DFT results

formula & case & method & remark & result \\
\hline
a-Ga-Zn-O (cation ratio Ga:Zn = 1:1) & O atom (neighbours Ga at 1.82 Å (which has 4 O), Ga at 1.83 Å (4 O), Zn at 1.93 Å (4 O)), pristine, quenched model 5 & DFT-r2SCAN & not checked against measurements; a learned potential made the glass & initial-state O 1s binding-energy shift (relative to its element's mean in the defect-free film) 0.09 eV \\
amorphous InGaZnO_x (In/Ga/Zn molar ratio 4/2/3) & O atom (bonded to 1 In, 1 Ga and 1 Zn; 2.35 Å from the defect) at interstitial H (charge -1; as a hydroxyl; nearest metals Zn at 2.4 Å, In at 2.7 Å, In at 2.8 Å, In at 2.8 Å and Ga at 3.4 Å) & DFT-r2SCAN & not checked against measurements; a learned potential made the glass; it may ionize in a larger cell; metals trap two of the electrons, and in HSE06 such forms are almost never as stable as charge +1; includes a lasting rearrangement of the glass; without the cell's charged background, about 0.2 eV higher per unit of positive charge; with the core hole its sign may differ & initial-state O 1s binding-energy shift (relative to its element's mean in the defect-free film) 0.59 eV; initial-state O 1s binding-energy shift (relative to the same atom without the defect) 0.23 eV \\
amorphous InGaZnO_x (In/Ga/Zn molar ratio 3/1/1) & O atom (bonded to 4 In; 3.87 Å from the defect) at an O vacancy (charge +2; the missing O was bonded to 1 In and 2 Ga; nearest metals Ga at 2.1 Å, Ga at 2.2 Å, In at 2.8 Å, In at 3.4 Å and In at 3.5 Å) & DFT-r2SCAN & not checked against measurements; a learned potential made the glass; without the cell's charged background, about 0.2 eV higher per unit of positive charge; with the core hole its sign may differ & initial-state O 1s binding-energy shift (relative to its element's mean in the defect-free film) 0.11 eV; initial-state O 1s binding-energy shift (relative to the same atom without the defect) 0.12 eV \\
a-In-Zn-O (cation ratio In:Zn = 1:2) & O atom (neighbours Zn at 1.86 Å (which has 4 O), Zn at 1.98 Å (3 O), In at 2.07 Å (5 O); 2.67 Å from the defect) at interstitial H (charge -1; as H on metal; nearest metals Zn at 1.6 Å, In at 2.2 Å, Zn at 2.4 Å, Zn at 3.1 Å and In at 3.3 Å) & DFT-r2SCAN & not checked against measurements; a learned potential made the glass; usually not the lowest form at this charge; without the cell's charged background, about 0.2 eV higher per unit of positive charge; with the core hole its sign may differ & initial-state O 1s binding-energy shift (relative to its element's mean in the defect-free film) -0.55 eV; initial-state O 1s binding-energy shift (relative to the same atom without the defect) -0.53 eV \\
a-Ga-Zn-O (cation ratio Ga:Zn = 5:1) & O atom (bonded to 3 Ga; 3.35 Å from the defect) at an O vacancy holding two H (charge +2; as one H on metal and a hydroxyl; the missing O was bonded to 2 Ga and 1 Zn; nearest metals Ga at 1.8 Å, Ga at 2.1 Å, Zn at 2.5 Å, Ga at 2.9 Å and Ga at 3.1 Å) & DFT-r2SCAN & not checked against measurements; a learned potential made the glass; without the cell's charged background, about 0.2 eV higher per unit of positive charge; with the core hole its sign may differ & initial-state O 1s binding-energy shift (relative to its element's mean in the defect-free film) 0.15 eV; initial-state O 1s binding-energy shift (relative to the same atom without the defect) 0.03 eV \\
a-In-Ga-O (cation ratio In:Ga = 1:5) & O atom (bonded to 3 Ga; 3.64 Å from the defect) at an O vacancy (charge 0; the missing O was bonded to 3 Ga; nearest metals Ga at 1.9 Å, Ga at 2.2 Å, Ga at 2.4 Å, Ga at 2.6 Å and Ga at 3.9 Å) & DFT-r2SCAN & not checked against measurements; a learned potential made the glass; with the core hole its sign may differ & initial-state O 1s binding-energy shift (relative to its element's mean in the defect-free film) -0.19 eV; initial-state O 1s binding-energy shift (relative to the same atom without the defect) -0.12 eV \\
amorphous Ga2O3 & O atom (bonded to 3 Ga; 3.24 Å from the defect) at an O vacancy holding two H (charge 0; as two H on metals; the missing O was bonded to 3 Ga; nearest metals Ga at 1.7 Å, Ga at 2.1 Å, Ga at 2.9 Å, Ga at 3.2 Å and Ga at 3.5 Å) & DFT-r2SCAN & not checked against measurements; a learned potential made the glass; with the core hole its sign may differ & initial-state O 1s binding-energy shift (relative to its element's mean in the defect-free film) 0.42 eV; initial-state O 1s binding-energy shift (relative to the same atom without the defect) 0.15 eV \\
a-Ga-Zn-O (cation ratio Ga:Zn = 1:5) & O atom (bonded to 1 Ga and 3 Zn; 3.64 Å from the defect) at an O vacancy holding two H (charge +2; as one H on metal and a hydroxyl; the missing O was bonded to 2 Ga and 1 Zn; nearest metals Ga at 1.7 Å, Zn at 2.0 Å, Ga at 2.9 Å, Zn at 3.0 Å and Ga at 3.3 Å) & DFT-r2SCAN & not checked against measurements; a learned potential made the glass; without the cell's charged background, about 0.2 eV higher per unit of positive charge; with the core hole its sign may differ & initial-state O 1s binding-energy shift (relative to its element's mean in the defect-free film) 0.24 eV; initial-state O 1s binding-energy shift (relative to the same atom without the defect) 0.16 eV \\
amorphous InGaZnO_x (In/Ga/Zn molar ratio 5/1/6) & O atom (bonded to 2 In and 2 Zn; 3.13 Å from the defect) at an O vacancy with one H 2.7 Å away (charge -1; as H on metal; the missing O was bonded to 2 In and 2 Zn; the metals nearest to the vacant site are In at 1.7 Å, Zn at 1.9 Å, In at 2.0 Å, Zn at 2.7 Å and Ga at 3.6 Å) & DFT-r2SCAN & not checked against measurements; a learned potential made the glass; it may ionize in a larger cell; metals trap two of the electrons, and in HSE06 such forms are almost never as stable as charge +1; without the cell's charged background, about 0.2 eV higher per unit of positive charge; with the core hole its sign may differ & initial-state O 1s binding-energy shift (relative to its element's mean in the defect-free film) 0.10 eV; initial-state O 1s binding-energy shift (relative to the same atom without the defect) 0.06 eV \\
amorphous In-Ga oxide (In:Ga = 2:1) & O atom (bonded to 3 In; 3.65 Å from the defect) at an O vacancy (charge +2; the missing O was bonded to 2 In and 1 Ga; nearest metals Ga at 2.0 Å, In at 2.0 Å, In at 2.5 Å, In at 3.4 Å and In at 3.4 Å) & DFT-r2SCAN & not checked against measurements; a learned potential made the glass; without the cell's charged background, about 0.2 eV higher per unit of positive charge; with the core hole its sign may differ & initial-state O 1s binding-energy shift (relative to its element's mean in the defect-free film) -0.41 eV; initial-state O 1s binding-energy shift (relative to the same atom without the defect) -0.04 eV \\
a-In-Ga-O (cation ratio In:Ga = 1:2) & O atom (bonded to 1 In and 2 Ga; 3.11 Å from the defect) at an O vacancy holding two H (charge +2; as one H on metal and a hydroxyl; the missing O was bonded to 2 Ga; nearest metals Ga at 1.8 Å, Ga at 2.0 Å, Ga at 2.7 Å, In at 3.3 Å and In at 3.5 Å) & DFT-r2SCAN & not checked against measurements; a learned potential made the glass; without the cell's charged background, about 0.2 eV higher per unit of positive charge; with the core hole its sign may differ & initial-state O 1s binding-energy shift (relative to its element's mean in the defect-free film) 0.57 eV; initial-state O 1s binding-energy shift (relative to the same atom without the defect) 0.36 eV \\
amorphous InGaZnO_x (In/Ga/Zn molar ratio 1/3/6) & O atom (bonded to 1 In and 3 Zn; 2.78 Å from the defect) at an O vacancy holding one H (charge +1; as H on metal; the missing O was bonded to 1 Ga and 3 Zn; nearest metals Ga at 1.8 Å, Zn at 2.0 Å, Zn at 2.3 Å, Zn at 2.8 Å and Ga at 3.4 Å) & DFT-r2SCAN & not checked against measurements; a learned potential made the glass; without the cell's charged background, about 0.2 eV higher per unit of positive charge; with the core hole its sign may differ & initial-state O 1s binding-energy shift (relative to its element's mean in the defect-free film) 0.35 eV; initial-state O 1s binding-energy shift (relative to the same atom without the defect) 0.04 eV \\
low-density a-InGaZnO4 (ρ = 4.75 g/cm³) & O atom (bonded to 2 In, 1 Ga and 1 Zn; 2.67 Å from the defect) at an O vacancy with one H 4.1 Å away (charge +1; as H on metal; the missing O was bonded to 2 Ga and 1 Zn; the metals nearest to the vacant site are Zn at 2.0 Å, Ga at 2.5 Å, Ga at 3.3 Å, In at 3.6 Å and In at 3.7 Å) & DFT-r2SCAN & not checked against measurements; a learned potential made the glass; includes a lasting rearrangement of the glass; without the cell's charged background, about 0.2 eV higher per unit of positive charge; with the core hole its sign may differ & initial-state O 1s binding-energy shift (relative to its element's mean in the defect-free film) 0.79 eV; initial-state O 1s binding-energy shift (relative to the same atom without the defect) -0.15 eV \\
amorphous In-Zn oxide (In:Zn = 1:3) & O atom (bonded to 4 Zn; 3.87 Å from the defect) at interstitial H (charge +1; as a hydroxyl; nearest metals Zn at 2.3 Å, Zn at 2.4 Å, In at 2.6 Å, In at 2.8 Å and In at 2.9 Å) & DFT-r2SCAN & not checked against measurements; a learned potential made the glass; without the cell's charged background, about 0.2 eV higher per unit of positive charge; with the core hole its sign may differ & initial-state O 1s binding-energy shift (relative to its element's mean in the defect-free film) 0.28 eV; initial-state O 1s binding-energy shift (relative to the same atom without the defect) 0.26 eV \\
a-Ga-Zn-O (cation ratio Ga:Zn = 1:2) & O atom (bonded to 1 Ga and 3 Zn; 3.53 Å from the defect) at an O vacancy holding two H (charge +2; as one H on metal and a hydroxyl; the missing O was bonded to 1 Ga and 3 Zn; nearest metals Zn at 1.7 Å, Zn at 2.0 Å, Zn at 2.9 Å, Ga at 3.0 Å and Zn at 3.1 Å) & DFT-r2SCAN & not checked against measurements; a learned potential made the glass; includes a lasting rearrangement of the glass; without the cell's charged background, about 0.2 eV higher per unit of positive charge; with the core hole its sign may differ & initial-state O 1s binding-energy shift (relative to its element's mean in the defect-free film) 0.48 eV; initial-state O 1s binding-energy shift (relative to the same atom without the defect) 0.24 eV \\
amorphous InGaZnO_x (In/Ga/Zn molar ratio 2/1/3) & O atom (bonded to 4 Zn; 3.47 Å from the defect) at an O vacancy (charge 0; the missing O was bonded to 1 Ga and 2 Zn; nearest metals Ga at 1.4 Å, Zn at 1.5 Å, Zn at 2.1 Å, Zn at 3.1 Å and In at 3.5 Å) & DFT-r2SCAN & not checked against measurements; a learned potential made the glass; with the core hole its sign may differ & initial-state O 1s binding-energy shift (relative to its element's mean in the defect-free film) -0.27 eV; initial-state O 1s binding-energy shift (relative to the same atom without the defect) -0.01 eV \\